Compound & Space group & Case & Theory & Result \\
\hline
Ta2PtPd & Cmmm & +0.5% biaxial strain in the (001) plane & DFT (PBEsol) & density of states N(E) averaged over approximately E_F ± 0.2 eV 0.637 states/eV per atom; mean Fermi velocity ⟨v_F⟩ 5.478 10⁵ m/s; strain energy 1.203 meV atom⁻¹; mean in-plane stress σ_∥ (positive = tensile) 2.568 GPa \\
BaAlAgGe2 & I-4m2 & - & r2SCAN meta-GGA & density of states N(E) averaged over approximately E_F ± 0.2 eV 0.274 states/eV per atom; direction-averaged Drude plasma frequency 2.806 eV; intraband plasma energy for polarisation parallel to the basal plane 2.843 eV; bare c-axis plasma frequency ω_p,c 2.730 eV; (ρλ)_avg over directions 35.78 10⁻¹⁶ Ω m²; resistivity–mean free path product in the basal plane 34.85 10⁻¹⁶ Ω m² \\
Cu3NCl2I & Pm & - & DFT (PBEsol) & density of states N(E) averaged over approximately E_F ± 0.2 eV 0.736 states/eV per atom; degree of spin polarisation around E_F -20.13 %; maximum local spin moment 0.200 μ_B \\
RuSi (ruthenium monosilicide) & Pnma & on the lattice of PtSi & OFR2 & density of states N(E) averaged over approximately E_F ± 0.2 eV 0.914 states/eV per atom \\
Ca2IrPt3 & R-3m & - & optB88-vdW & density of states N(E) averaged over approximately E_F ± 0.2 eV 0.416 states/eV per atom; arithmetic mean of the Voigt and Reuss shear moduli 65.70 GPa; Young's modulus E in the Hill approximation 171.0 GPa; elastic constant C11 237.4 GPa; elastic constant C12 96.96 GPa; elastic constant C13 90.24 GPa \\
HfNbCu & P4/nmm & - & HSE06 hybrid DFT & density of states N(E) averaged over approximately E_F ± 0.2 eV 0.666 states/eV per atom \\
B20 PtAl & - & +0.75% shear strain between [110] and [001] & r2SCAN-L & density of states N(E) averaged over approximately E_F ± 0.2 eV 0.221 states/eV per atom; strain energy 0.199 meV atom⁻¹; shear component of the stress tensor 0.559 GPa \\
Sc2CuAl & P4/mmm & - & r2SCAN meta-GGA & density of states N(E) averaged over approximately E_F ± 0.2 eV 0.603 states/eV per atom; mean Fermi velocity ⟨v_F⟩ 3.737 10⁵ m/s; direction-averaged Drude plasma frequency 4.105 eV; intraband plasma energy for polarisation parallel to the basal plane 4.066 eV; bare c-axis plasma frequency ω_p,c 4.181 eV; (ρλ)_avg over directions 13.40 10⁻¹⁶ Ω m² \\